{"formula": "Pt3Zr5C", "sg": "P6_3/mcm, #193", "case": "(10-11)-oriented surface", "xc": "r2SCAN", "remark": "perhaps lowered by a distortion", "γ_surf [J/m^2]": 1.96}
{"formula": "ZnTiN2", "sg": "P-4m2", "case": "no spin", "xc": "r2SCAN", "E_form [eV/atom]": -1.04}
{"formula": "VCeO4", "sg": "P2/c, #13", "xc": "r2SCAN", "ρ_calc [g/cc]": 5.90, "decomposition energy ΔEd (compound minus competing phases) [meV/atom]": 101, "cohesive energy of the solid [eV/atom]": 6.48, "expt.": "VCeO4 (kusuite, tetragonal, I41/amd): density = 4.76 g/cm³"}
{"formula": "CaLaMgTaO6", "sg": "P21", "xc": "r2SCAN", "E_form [eV/atom]": -3.41}
{"formula": "NiGeRuO5", "sg": "P-1", "xc": "r²SCAN+U", "E_form [eV/atom]": -1.40}
{"formula": "Cr4Ca3SrO8", "sg": "Pmm2, #25", "xc": "r²SCAN+U", "theoretical Eg (with SOC) [eV]": 2.04}
{"formula": "TiVZn4", "sg": "F-43m", "case": "j: 0.45, double counting: fixed, bands: r2scan, kelvin: 600", "xc": "r²SCAN+DMFT at 600 K with J = 0.45 eV and a fixed double counting", "magnetic-ion contribution to the states at the poorer edge of the DMFT gap (0 if there is no gap or a wide band sets it) [%]": 0.00}
{"formula": "Sn3O5Te", "sg": "P2_1, #4", "xc": "r²SCAN+rVV10", "atomic volume [A^3/atom]": 16.1}